First-principles data

PdNiZnIn (space group F-43m), (110) surface, 6.5 Å film by GAM → work function 4.41 eV
Ta$_{3}$Ti$_{3}$WCo$_{5}$ intermetallic (space group Imm2, no. 44) by EAM (force field) → shear modulus (Hill average) 37.23 GPa, Young's modulus (Hill average) 103.3 GPa, highest zone-centre vibration of the computed cell 286.4 cm⁻¹, energy of mixing from Ti6WCo5 and Ta6WCo5 in the Immm structure 54.73 meV/atom, Poisson's ratio (Hill average) 0.388, longitudinal speed of sound in a polycrystal 4.304 km/s
W$_{2}$SnS$_{4}$Se$_{2}$ (space group P1, no. 1), tellurium at the sulfur position (Te$_{S}$) (site 4 of 4), substituted fraction x = 1/16 by rVV10 → computed gap between filled and empty levels 0.117 eV
rubidium chloride (RbCl$_{3}$) (space group P$\bar{1}$, no. 2), (100) facet, 22.0 Å thick layer by DFT-PBEsol → computed band gap 2.30 eV
Sc$_{10}$Ge$_{4}$N$_{3}$ (space group I4/mmm, no. 139), neutral germanium-site vacancy (V$_{Ge}$) (12-fold site), 34 atoms per supercell, pure elements as reference by r2SCAN+D3(BJ) → formation energy 4.20 eV
HfTiMn4 (space group F-43m), neutral Mn-on-Hf antisite, 24-atom cell by DFT-PBEsol (remark: doubtful: two programs disagree under PBEsol) → density of states within about 0.4 eV of the Fermi level 1.314 states/eV per atom, net spin moment of the cell 7.91 μB, largest spin moment on one atom 2.740 μB
RuRh$_{2}$NiAl$_{4}$ intermetallic (space group P4mm, no. 99), (110) facet, 10.5 Å thick layer by DFT-PBEsol → density of states within about 0.2 eV of the Fermi level 0.408 states/eV per atom
Cr2Mn3Al (space group P4/mmm) by DFT (r2SCAN) → volume 11.2 Å³ per atom
half-Heusler TaCoSn, titanium at the tantalum position (Ti$_{Ta}$), substituted fraction x = 1/8 by DFT (r2SCAN) → lattice constant a 5.921 Å, mean distance from the doped site to its 4 nearest neighbours 2.591 Å, change in volume per atom -0.047 %
IrNi intermetallic (space group I4$_{1}$/amd, no. 141), (100) facet, 7.3 Å thick layer by DFT-PBEsol → surface energy 3.00 J/m²
manganese ruthenium selenide (MnRuSe$_{2}$) (space group P$\bar{4}$m2, no. 115) by rVV10 → magnetic moment 0.51 μB per atom
hafnium titanium niobium nitride (HfTi$_{2}$NbN$_{4}$) (space group P4mm, no. 99), boron at the nitrogen position (B$_{N}$) (next to 1 Hf, 4 Nb and 1 Ti), substituted fraction x = 1/16 by PET-OMAD-S (machine-learned potential) → substitution energy 1.26 eV